Pd6AlSb (Amm2, No. 38) was studied in OFR2, where its electronic DOS in a window of about ±0.4 eV centered on the Fermi energy equals 0.465 states/eV per atom.
Within GGA-PBEsol, Ga6IrTeSe (P-62c, No. 190) is found to have an electronic DOS in a window of about ±0.4 eV centered on the Fermi energy of 0.365 states/eV per atom.
Ba8Cu3Au3Zn2 (P1, No. 1) was studied in optPBE-vdW, where its electronic DOS in a window of about ±0.4 eV centered on the Fermi energy equals 0.776 states/eV per atom.
Within N12, Sc6Zn5Si (Cmmm) (remark: doubtful: the average over energy may be far from the value at the Fermi level itself, and can even change the other way) is found to have an electronic DOS in a window of about ±0.4 eV centered on the Fermi energy of 0.731 states/eV per atom.
MnB4 (manganese tetraboride) (Immm, No. 71) (↑↑↓ spin order) was studied in DFT-LDA, where its electronic DOS in a window of about ±0.4 eV centered on the Fermi energy equals 0.219 states/eV per atom, its spin polarization P close to the Fermi level equals 2.65 %, its largest on-site spin moment equals 0.516 μ_B and its energy relative to the ferromagnetically initialized state equals -3.419 meV per Mn atom.
Within r²SCAN, MgAg2TeSe4 (Imma, No. 74) (biaxially strained by -0.5% in the (010) plane) is found to have an electronic DOS in a window of about ±0.4 eV centered on the Fermi energy of 0.280 states/eV per atom, an E_strain of 0.290 meV per atom and a half-trace of the in-plane stress tensor (compression negative) of -0.435 GPa.
Within r2SCAN+rVV10, Mn2Fe3AlS8 (R-3m, No. 166) is found to have an electronic DOS in a window of about ±0.4 eV centered on the Fermi energy of 0.270 states/eV per atom, a spin polarization P close to the Fermi level of -56.70 % and a largest on-site spin moment of 3.902 μ_B.
Y3Ni4Pb4 (Immm, No. 71) was studied in DFT-LDA, where its electronic DOS in a window of about ±0.4 eV centered on the Fermi energy equals 0.739 states/eV per atom.
Within HISS, LaBi (Fm-3m) is found to have an electronic DOS in a window of about ±0.4 eV centered on the Fermi energy of 0.091 states/eV per atom.
Within optB88-vdW, Ag2CoGeSe4 (Pmn2_1, No. 31) (remark: not the ground state) is found to have an electronic DOS in a window of about ±0.4 eV centered on the Fermi energy of 0.467 states/eV per atom, a spin polarization P close to the Fermi level of -37.04 % and a largest on-site spin moment of 1.907 μ_B.
Ni4Au3 (I4/mmm, No. 139) (FM) was studied in r2SCAN+rVV10, where its electronic DOS in a window of about ±0.4 eV centered on the Fermi energy equals 0.832 states/eV per atom, its spin polarization P close to the Fermi level equals -62.43 % and its largest on-site spin moment equals 0.742 μ_B.
CuPd3Au2Sn8 (Pm) was studied in optB86b-vdW, where its electronic DOS in a window of about ±0.4 eV centered on the Fermi energy equals 0.360 states/eV per atom.